Computed values

- Cu in Fm-3m, substitutional-interstitial Mo-N pair (Mo on the Cu site), 108-site supercell: PBEsol on rescaled r²SCAN geometries (remark: not checked against measurements; only an order of magnitude, with no vibrational entropy) log10 of the equilibrium association constant K = [XY]/([X][Y]) in dilute solution at 100 °C (pair and free-solute concentrations per host atom) 18.9, log10 of the equilibrium association constant K = [XY]/([X][Y]) in dilute solution at 400 °C (pair and free-solute concentrations per host atom) 10.8